Calculated properties

Q: What does HSE give for the Si_W-V_Se defect pair in a free-standing 2H-WSe2 monolayer (remark: not checked against measurements)?
A: The formation energy when neutral (from diamond-structure Si, bcc W and solid Se) is 5.15 eV.

Q: What does HSE give for (CH2)_Te in free-standing monolayer 2H-MoTe2 (remark: a lower bound, as the guest's own compounds aren't counted; not checked against measurements)?
A: The ΔH_f of the neutral defect, Mo-rich, C referenced to graphite and H to H2 gas is 1.14 eV and the ΔH_f of the neutral defect, Te-rich, C referenced to graphite and H to H2 gas is 1.64 eV.

Task: estimate the HSE result for the W adatom on freestanding monolayer 2H-WS2 under 4% biaxial tensile strain (remark: the adatom has sunk in, nearly as a split interstitial; the same atoms are lower as another defect; not checked against measurements).
Answer: formation energy for charge state q = 0, with μ_W from body-centered cubic W 5.41 eV, E_f (q = 0, W-rich) 5.41 eV and E_f (q = 0, S-rich) 8.00 eV